Simulation summary

With r²SCAN, we obtain for the (001) facet of Nb5Ge3 in I4/mcm (NbGe2-terminated, with 2 Nb beneath and, on the other side, terminated by 2 Nb, with Ge beneath) a mean specific surface energy of 2.58 J m⁻² and an azimuthally averaged mean surface stress (tensile > 0) of 1.9 N/m.

Calculations on the (001) facet of Y2RuZn4 in P4/nmm (Y-terminated, with 4 Zn beneath and, on the other side, terminated by 2 Y, with Y beneath) with r²SCAN yield a mean specific surface energy of 1.33 J m⁻² and an azimuthally averaged mean surface stress (tensile > 0) of 2.1 N/m.

Calculations on the (011) facet of GaIrS in Pmn21 (Ga-terminated, with S beneath and, on the other side, S-terminated, with Ir beneath) with r²SCAN yield a mean specific surface energy of 1.49 J m⁻² and an azimuthally averaged mean surface stress (tensile > 0) of 0.2 N/m.

Calculations on the (101) facet of La2MgTe4 in I-42d (terminated by half a layer of La, with Te beneath) with r2SCAN+rVV10 yield a mean specific surface energy of 0.54 J m⁻² and an azimuthally averaged mean surface stress (tensile > 0) of 0.2 N/m.

Calculations on the (100) surface of Ti15TaO32 in P-4m2 (ending in Ti4O8 over Ti4O8 and Ti3TaO8 and, on the other side, ending in Ti4O8 over Ti3TaO8) with r2SCAN+U yield a mean specific surface energy of 0.91 J m⁻² and an azimuthally averaged mean surface stress (tensile > 0) of 2.1 N/m.

With r²SCAN, we obtain for the (001) surface of CaAuGa6 in P4/mmm (ending in Ca over Ga and, on the other side, ending in Ga over 2 Ga) a mean specific surface energy of 0.98 J m⁻² and an azimuthally averaged mean surface stress (tensile > 0) of 1.0 N/m.

With r²SCAN, we obtain for the (100) facet of Ti7TaC8 in Fm-3m (Ti3TaC4-terminated, with Ti4C4 beneath and, on the other side, Ti4C4-terminated, with Ti3TaC4 beneath) a mean specific surface energy of 1.75 J m⁻² and an azimuthally averaged mean surface stress (tensile > 0) of 3.7 N/m.

Calculations on the (112) facet of Mn2FeAl in Imm2 (Mn2FeAl-terminated, with Mn2FeAl beneath) with r²SCAN yield a mean specific surface energy of 1.93 J m⁻² and an azimuthally averaged mean surface stress (tensile > 0) of 0.2 N/m.

With r²SCAN, we obtain for the (10-11) facet of V5Al2C3 in R-3m (V-terminated, with C, Al, V and V beneath and, on the other side, Al-terminated, with V, V, C, C and V beneath) a mean specific surface energy of 2.49 J m⁻² and an azimuthally averaged mean surface stress (tensile > 0) of 2.0 N/m.

Calculations on the (100) facet of La2NiBi in Pnma (Ni-terminated, with La beneath and, on the other side, Bi-terminated, with La beneath) with r2SCAN+rVV10 yield a mean specific surface energy of 0.98 J m⁻² and an azimuthally averaged mean surface stress (tensile > 0) of 0.9 N/m.

Calculations on the (0001) facet of Sm2Zn6Ge3 in P-62m (Zn3Ge3-terminated, with Sm2Zn3 beneath and, on the other side, Sm2Zn3-terminated, with Zn3Ge3 beneath) with r²SCAN yield a mean specific surface energy of 1.32 J m⁻² and an azimuthally averaged mean surface stress (tensile > 0) of 1.5 N/m.

Calculations on the (11-20) facet of trigonal Se in P3121 (terminated by 2 Se, with Se beneath and, on the other side, Se-terminated, with 2 Se beneath) with r2SCAN+rVV10 yield a mean specific surface energy of 0.22 J m⁻² and an azimuthally averaged mean surface stress (tensile > 0) of 0.2 N/m. In experiments on Se (P3121), the mean surface energy is 0.291 J/m² (sessile drop).